Within DFT (r2SCAN), Ca2V2O7 in P-1 is found to have a mean phonon frequency (Ca) of 202 cm-1, a mean phonon frequency (V) of 400 cm-1 and a mean phonon frequency (O) of 433 cm-1.

Holes in Ba4VN4 in P-1 was studied in HSE06+SOC, where its Seebeck coefficient at 900 K (doping 1e+18 per cm³) equals 4 μV/K, its Seebeck coefficient at 900 K (doping 1e+19 per cm³) equals 39 μV/K, its Seebeck coefficient at 900 K (doping 1e+20 per cm³) equals 202 μV/K and its Seebeck coefficient at 900 K (doping 1e+21 per cm³) equals 79 μV/K.

Ag$_3$CuF$_8$ in R$\bar{3}$m was studied in DFT (r2SCAN), where its rms displacement at 298 K (Ag, c) equals 0.086 Å, its rms displacement at 298 K (Ag, perpendicular to c) equals 0.105 Å, its rms displacement at 298 K (Cu, c) equals 0.076 Å, its rms displacement at 298 K (Cu, perpendicular to c) equals 0.084 Å, its rms displacement at 298 K (F, c) equals 0.111 Å and its rms displacement at 298 K (F, perpendicular to c) equals 0.122 Å.

strontium zinc oxysulfide (SrZnOS) in Cmc2$_1$ was studied in DFT (r2SCAN) (remark: signs depend on the cell's orientation), where its second-harmonic coefficient (d33) equals 2.24 pm/V, its second-harmonic coefficient (d31) equals -0.94 pm/V and its second-harmonic coefficient (d32) equals -0.29 pm/V.

Hole carriers in langasite-type La$_3$Zn$_3$Ge$_2$SbO$_{14}$ was studied in r2SCAN+SOC (remark: The holes are so heavy that they may hop rather than move in bands, which the calculation assumes), where its Seebeck coefficient at 600 K (doping 1e+18 per cm³) equals 800 μV/K, its Seebeck coefficient at 600 K (doping 1e+19 per cm³) equals 601 μV/K, its Seebeck coefficient at 600 K (doping 1e+20 per cm³) equals 403 μV/K and its Seebeck coefficient at 600 K (doping 1e+21 per cm³) equals 206 μV/K.

Within r2SCAN+SOC, holes in Cd4Te2SeS in I-42m (remark: The undoped crystal's own electrons and holes change the coefficient by 10 μV/K or more up to 10¹⁸ per cm³ at 900 K, and the second set's often at heavier doping and lower temperature too. Those values hang on the gap, and on giving electrons and holes the same relaxation time. r2SCAN usually makes a gap too narrow. HSE06 gives these bands a gap of 1.16 eV) is found to have a Seebeck coefficient at 600 K (doping 1e+18 per cm³) of 560 μV/K, a Seebeck coefficient at 600 K (doping 1e+19 per cm³) of 368 μV/K, a Seebeck coefficient at 600 K (doping 1e+20 per cm³) of 202 μV/K and a Seebeck coefficient at 600 K (doping 1e+21 per cm³) of 89 μV/K.

Within r2SCAN+SOC, negative charge carriers (e⁻) in lanthanum pentaphosphide (LaP$_5$) in P2$_1$/m (remark: The undoped crystal's own electrons and holes change the coefficient by 10 μV/K or more up to 10¹⁸ per cm³ at 300 K, up to 10¹⁹ at 600 K and up to 10²⁰ at 900 K, and the second set's often at heavier doping and lower temperature too. Those values hang on the gap, and on giving electrons and holes the same relaxation time. r2SCAN usually makes a gap too narrow. HSE06 gives these bands a gap of 0.61 eV) is found to have a Seebeck coefficient at 300 K (doping 1e+18 per cm³) of -535 μV/K, a Seebeck coefficient at 300 K (doping 1e+19 per cm³) of -348 μV/K, a Seebeck coefficient at 300 K (doping 1e+20 per cm³) of -156 μV/K and a Seebeck coefficient at 300 K (doping 1e+21 per cm³) of -28 μV/K.

CoGaAlO$_4$ in P4$_1$22 (evaluated at temperature T = 300 K) was studied in r2SCAN+U, where its median free path (heat carriers) equals 170 nm, its median speed (heat carriers) equals 4.4 km/s and its median lifetime (heat carriers) equals 28 ps.

Within DFT (r2SCAN), RbCO2N5 in Cc is found to have an electronic permittivity of 2.42, an ionic permittivity of 1.91, a refractive index of 1.55, a birefringence of 0.108, a reflectance below the gap of 0.047 and an electronic polarisability of 10.4 Å³ per formula unit.

Within HSE06+SOC, BiCuW$_2$O$_8$ in P$\bar{1}$ is found to have a undoped conductivity over relaxation time (900 K) of 0.00017 ×10¹⁸ per Ω m s.

scheelite-type barium tungstate in I4$_1$/a was studied in DFT (r2SCAN), where its band edge's slope at 300 K (conduction edge at a fixed lattice) equals -0.80 meV/K, its band edge's zero point shift (conduction edge at a fixed lattice) equals -356 meV and its band edge's shift at 300 K (conduction edge at a fixed lattice) equals -503 meV.

Hole carriers in AuGa$_5$Te$_8$ in C2 was studied in HSE06+SOC, where its Seebeck coefficient at 600 K (doping 1e+18 per cm³) equals 437 μV/K, its Seebeck coefficient at 600 K (doping 1e+19 per cm³) equals 342 μV/K, its Seebeck coefficient at 600 K (doping 1e+20 per cm³) equals 184 μV/K and its Seebeck coefficient at 600 K (doping 1e+21 per cm³) equals 53 μV/K.

ordered MoTe$_{1.5}$Se$_{0.5}$ in P3m1 was studied in r2SCAN and r2SCAN+rVV10, where its highest polar longitudinal frequency equals 319 cm-1.

Electrons in Mg5CdS6 in C2/m was studied in HSE06+SOC, where its Seebeck coefficient at 900 K (doping 1e+18 per cm³) equals -596 μV/K, its Seebeck coefficient at 900 K (doping 1e+19 per cm³) equals -399 μV/K, its Seebeck coefficient at 900 K (doping 1e+20 per cm³) equals -209 μV/K and its Seebeck coefficient at 900 K (doping 1e+21 per cm³) equals -63 μV/K.

Within DFT (r2SCAN), Bi$_3$NbO$_7$ in P$\bar{1}$ is found to have a calculated least direct gap with spin-orbit coupling of 2.64 eV.

BaMg3(CO3)4 in R32 (at 300 K) was studied in DFT (r2SCAN), where its frequency below which heat is carried in 100 nm grains (50%) equals 81 cm-1 and its frequency below which heat is carried in 100 nm grains (90%) equals 228 cm-1.

Y$_4$MgS$_7$ in Cm was studied in DFT (r2SCAN), where its electronic permittivity equals 6.23, its ionic permittivity equals 21.1, its refractive index equals 2.50, its birefringence equals 0.095, its reflectance below the gap equals 0.183 and its electronic polarisability equals 40.2 Å³ per formula unit.

Within r2SCAN+SOC, hole carriers in Lu$_3$AlO$_6$ in R$\bar{3}$ (remark: The holes are so heavy that they may hop rather than move in bands, which the calculation assumes) is found to have a Seebeck coefficient at 300 K (doping 1e+18 per cm³) of 742 μV/K, a Seebeck coefficient at 300 K (doping 1e+19 per cm³) of 543 μV/K, a Seebeck coefficient at 300 K (doping 1e+20 per cm³) of 346 μV/K and a Seebeck coefficient at 300 K (doping 1e+21 per cm³) of 153 μV/K.

Within r2SCAN and HSE06, SrCuCrS$_3$ in P2$_1$/m is found to have a static dielectric constant of 13.3.

Within DFT (r2SCAN), CaNb$_4$O$_{11}$ in P6$_3$22 is found to have a largest Pockels coefficient of 2.15 pm/V, a largest n3r of 28.2 pm/V and a largest n3r over the permittivity along the field of 0.45 pm/V.

germanium (Ge) in P4$_3$2$_1$2 was studied in DFT (r2SCAN), where its highest phonon frequency equals 285 cm-1, its mean phonon frequency equals 175 cm-1, its Debye temperature of the mean phonon frequency equals 336 K, its widest phonon gap equals 0 cm-1, its zero point energy equals 32.6 meV/atom and its isochoric specific heat at 298 K equals 0.321 J/(g K). In experiments on Ge (3-layer polytype, Fd-3m), the Debye temperature is 360 K (calorimetric, fitted where Cm = half of 3R).

Within r2SCAN+U, ZnV$_3$O$_8$ in Iba2 (evaluated at temperature T = 300 K) is found to have a cubic forces at classical thermal displacements percent of harmonic of 15, a four phonon percent of heat carrying phonons scattering of 15 and a tunnelling percent of conductivity of 32.

Within DFT (r2SCAN), KScSeS in R3m (at 300 K) is found to have a median free path (heat carriers) of 15 nm, a median speed (heat carriers) of 2.5 km/s and a median lifetime (heat carriers) of 6.0 ps.

Within DFT (r2SCAN), Sr$_2$Pd$_2$Al in Fdd2 is found to have a mean on site force constant (Sr) of 58 N/m, a mean on site force constant (Pd) of 63 N/m and a mean on site force constant (Al) of 87 N/m.